Simulation summary

According to rev-vdW-DF2, an ordered monolayer of the thiol C11H25NS (R-SH → RS* + ½ H2, R = 11-aminoundecyl) on clean Co(0001) (areal density 5.44 nm⁻², 2-molecule supercell) (remark: not checked against measurements) has a per-molecule reaction energy ΔEr (from the uncoated surface and gaseous reactant, ΔEr < 0 favorable) of -2.65 eV, a ΔE_rxn per unit area (vs uncoated surface + gas, negative if exothermic) of -14.4 eV/nm² and a bare-surface work function Φ0 of 5.23 eV.

At the BEEF-vdW on rev-vdW-DF2 geometries level, an ordered monolayer of the amine C10H6F17N (R-NH2 → RNH2*, R = 1H,1H,2H,2H-perfluorodecyl) on clean Cu(100) (areal density 2.25 nm⁻², 1-molecule supercell) (remark: not checked against measurements) shows a per-molecule reaction energy ΔEr (from the uncoated surface and gaseous reactant, ΔEr < 0 favorable) of -1.33 eV and a bare-surface work function Φ0 of 4.73 eV.

At the rev-vdW-DF2 level, an ordered monolayer of the alcohol C18H38O (R-OH → RO* + H*, R = octadecyl, H* on a surface anion) on adsorbate-free β-phase Ga2O3(010) (areal density 1.46 nm⁻², 1-molecule supercell) (remark: not checked against measurements; the uncoated surface has a lower, rebuilt form; includes a rearrangement of the surface) shows a per-molecule reaction energy ΔEr (from the uncoated surface and gaseous reactant, ΔEr < 0 favorable) of -3.87 eV and a ΔE_rxn per unit area (vs uncoated surface + gas, negative if exothermic) of -5.6 eV/nm².

According to r2SCAN+rVV10 on rev-vdW-DF2 geometries, an ordered monolayer of the thiol C12H23F3S (R-SH → RS* + ½ H2, R = 12,12,12-trifluorododecyl) on bare NiAl(110) (3.46 molecules per nm², 2 per cell) (remark: not checked against measurements) has a per-molecule reaction energy ΔEr (from the uncoated surface and gaseous reactant, ΔEr < 0 favorable) of -2.26 eV and a bare-surface work function Φ0 of 4.86 eV.

According to rev-vdW-DF2, an ordered monolayer of the thiol C12H10S (R-SH → RS* + ½ H2, R = biphenyl-4-yl) on bare Ta(110) (3.72 molecules per nm², 2 per cell) (remark: not checked against measurements; a packing with broken molecules is lower, so the layer may not last) has a per-molecule reaction energy ΔEr (from the uncoated surface and gaseous reactant, ΔEr < 0 favorable) of -3.38 eV and a ΔE_rxn per unit area (vs uncoated surface + gas, negative if exothermic) of -12.6 eV/nm².

At the r2SCAN+rVV10 on rev-vdW-DF2 geometries level, an ordered monolayer of the carboxylic acid C12H25NO2 (R-COOH → RCOO* + H*, R = 11-aminoundecyl, H* on a surface anion) on bare wurtzite ZnO(10-10) (areal density 4.47 nm⁻², 3-molecule supercell) (remark: not checked against measurements) shows a per-molecule reaction energy ΔEr (from the uncoated surface and gaseous reactant, ΔEr < 0 favorable) of -3.07 eV.

At the rev-vdW-DF2 level, an ordered monolayer of the thiol C7H8S (R-SH → RS* + H*, R = benzyl, H* on a surface anion) on bare anatase TiO2(101) (2.58 molecules per nm², 1 per cell) (remark: not checked against measurements; protons moved, so the layer isn't quite the equation's product) shows a per-molecule reaction energy ΔEr (from the uncoated surface and gaseous reactant, ΔEr < 0 favorable) of -1.18 eV and a ΔE_rxn per unit area (vs uncoated surface + gas, negative if exothermic) of -3.1 eV/nm².

At the r2SCAN+rVV10 on rev-vdW-DF2 geometries level, an ordered monolayer of the phosphonic acid C11H26NO3P (R-PO(OH)2 → RPO3H* + ½ H2, R = 11-aminoundecyl) on bare Ir(111) (4.49 molecules per nm², 2 per cell) (remark: not checked against measurements; a thicker slab probably binds a little more strongly) shows a per-molecule reaction energy ΔEr (from the uncoated surface and gaseous reactant, ΔEr < 0 favorable) of -2.45 eV.

At the r2SCAN+rVV10 on rev-vdW-DF2 geometries level, an ordered monolayer of the phosphonic acid C11H25O3P (R-PO(OH)2 → RPO3H* + ½ H2, R = undecyl) on bare Pt(111) (3.75 molecules per nm², 1 per cell) (remark: not checked against measurements) shows a per-molecule reaction energy ΔEr (from the uncoated surface and gaseous reactant, ΔEr < 0 favorable) of -1.91 eV and a bare-surface work function Φ0 of 5.84 eV.

According to r2SCAN+rVV10 on rev-vdW-DF2 geometries, an ordered monolayer of the phosphonic acid C11H26NO3P (R-PO(OH)2 → RPO3H* + H*, R = 11-aminoundecyl, H* on a surface anion) on clean rutile SnO2(110) (areal density 4.66 nm⁻², 2-molecule supercell) (remark: not checked against measurements; sensitive to the slab's thickness; not every molecule is bonded to the surface; a proton has passed between the heads, so the equation gives their average form) has a per-molecule reaction energy ΔEr (from the uncoated surface and gaseous reactant, ΔEr < 0 favorable) of -3.85 eV.

According to BEEF-vdW on rev-vdW-DF2 geometries, an ordered monolayer of the carboxylic acid C5H10O2 (R-COOH → RCOO* + H*, R = butyl, H* on a surface anion) on clean (100) facet of MgO (areal density 3.79 nm⁻², 1-molecule supercell) (remark: not checked against measurements) has a per-molecule reaction energy ΔEr (from the uncoated surface and gaseous reactant, ΔEr < 0 favorable) of -1.38 eV.

According to BEEF-vdW on rev-vdW-DF2 geometries, an ordered monolayer of the amine C4H11N (R-NH2 → RNH2*, R = butyl) on clean Ag(111) (areal density 5.56 nm⁻², 2-molecule supercell) (remark: not checked against measurements; not every molecule is bonded to the surface) has a per-molecule reaction energy ΔEr (from the uncoated surface and gaseous reactant, ΔEr < 0 favorable) of -0.55 eV.